Calculated properties

1. gas-phase dissociative ionization e⁻ + Mo(C2Me2)(CO)5 → Mo(CO)5⁺ + MeC≡CMe + 2 e⁻, C2Me2: 2-butyne: ωB97M-V//ωB97X-D3(BJ) (remark: not checked against measurements; far from the other functionals) thermodynamic threshold energy at 0 K 8.95 eV
2. amorphous indium gallium zinc oxide with an atomic ratio of In:Ga:Zn = 4:2:3, Ga atom (with a share of the trapped electrons; neighbours O at 1.90, 1.94 and 1.99 Å; nearest metal Zn at 2.68 Å; 1.66 Å from the defect) at an O vacancy holding one H (charge -1; as H on metal; the missing O was bonded to 1 In, 1 Ga and 2 Zn; nearest metals Zn at 1.6 Å, Ga at 1.7 Å, Zn at 2.0 Å, In at 2.6 Å and Zn at 3.2 Å): HSE06 on r²SCAN geometries (remark: such values missed their lab check; a learned potential made the glass; it may ionize in a larger cell; metals trap two of the electrons, and in HSE06 such forms are almost never as stable as charge +1) ⁷¹Ga C_Q -16.4 MHz, quadrupole asymmetry parameter η 0.72
3. 3-atom Nb nanocluster on bare Si-Co-Si-terminated CoSi2(111), lowest form found, unreacted with the surface: RPBE (remark: the same calculation in r2SCAN+rVV10 missed its lab check; a much lower form counts as reacted only by a slightly stretched bond; rests on an intact structure that is metastable against reacting with the surface) Eb = [n E_adatom/slab − E_cluster/slab − (n − 1) E_slab]/n -0.73 eV, energy cost of splitting off one atom as an isolated adatom -0.11 eV, excess energy per atom relative to the bulk metal 0.28 eV, cohesive energy per atom of the adsorbed cluster, including its bonding to the surface, vs. free atoms (positive = bound) 6.10 eV
4. hydrogenation of hfac* by NH3* to hfacH* and NH2* on Rh(100), Hhfac: hexafluoroacetylacetone (enol), hfac: hexafluoroacetylacetonate: harmonic transition-state theory on optB88-vdW//rev-vdW-DF2 (remark: the same calculation in rev-vdW-DF2 missed its lab check on barriers; a lower minimum lies just before the saddle) log10 of the forward rate constant in s⁻¹ at 200 °C, per site at unit coverages 4.3, log10 of the forward rate constant in s⁻¹ at 300 °C, per site at unit coverages 5.4, log10 of the forward rate constant in s⁻¹ at 400 °C, per site at unit coverages 6.3